Computed values

1. orthorhombic ScRh5 (131) [Cmmm, orthorhombic]: RPA, on RPBE's structures adsorption energy of CO in the RPA -1.79 eV
2. cubic ZrAl2 (111) [Fd-3m, cubic], sites: 2: RPA, on RPBE's structures adsorption energy of CO in the RPA -1.71 eV
3. monoclinic Ru3Ga (001) [C2/m, monoclinic], sites: 2: RPA, on RPBE's structures adsorption energy of CO in the RPA -0.81 eV
4. tetragonal ThAu2Si2 (112) [I4/mmm, tetragonal], sites: 2: RPA, on RPBE's structures adsorption energy of CO in the RPA -0.60 eV